Simulation summary

| Compound | Space group | Case | Functional | Result |
|---|---|---|---|---|
| ThMn2Ge2 | I4/mmm | - | r2SCAN | heat of formation -0.60 eV/atom |
| orthorhombic In2O5Si | Pnnm | temperature: 300, mass of: In, mass: 27.0 | Boltzmann equation in r2SCAN, with In's mass set to 27 | share of κ_lat due to interband phonon tunnelling at 300 K (r2SCAN, Boltzmann equation, mass substitution on one element) 6.95 %; 4-phonon to total scattering rate ratio τ_4ph⁻¹/τ_tot⁻¹ for heat-carrying modes with one element's mass rescaled (phonon BTE, r2SCAN, 300 K) 8.2 %; phonon MFP at 50% κL accumulation at 300 K from the r2SCAN BTE with the atomic mass of one element modified 50.8 nm; lattice thermal conductivity along the a axis at 300 K from the Boltzmann transport equation in r2SCAN with the atomic mass of one element changed 5.82 W m⁻¹ K⁻¹; b-direction κph at 300 K from the Peierls–Boltzmann equation at the r²SCAN level, with one element assigned a different atomic mass 9.81 W m⁻¹ K⁻¹; phonon thermal conductivity in the c direction at 300 K from the BTE with r2SCAN force constants and one element assigned a different mass 8.91 W m⁻¹ K⁻¹ |
| Sc2MgGe2 | P4/mbm | (301) surface | r2SCAN | surface energy σ 1.37 J m-2 |
| orthorhombic Fe13Pt3 | Amm2 | - | PBEsol | average phonon-limited current spin polarization 93 %; largest phonon-limited transport spin polarisation along any direction 95 %; absolute value of the average spin polarisation of the phonon-limited current 93 %; smallest principal value of the phonon-limited resistivity tensor at 300 K 7.94 micro-ohm cm |
| NaMn2Cl6 | C2/m | - | r2SCAN | largest local moment 4.03 μ_B; saturation magnetization 0.00 T; energy gain of the FM state over the most stable alternative spin configuration -1 meV per magnetic atom |
| HfGeTe3 | Pnma | - | r2SCAN | incompressibility 15 GPa |
| AgNiF5 | C2/c | - | r2SCAN+U | largest local moment 1.68 μ_B; saturation magnetization 0.00 T; energy gain of the FM state over the most stable alternative spin configuration -9 meV per magnetic atom |
| Ta3Be2 | P4/mbm | - | the bands' velocities (r2SCAN, with PBEsol's spin-orbit correction) | r2SCAN plasma energy including any spin-orbit correction 4.58 eV |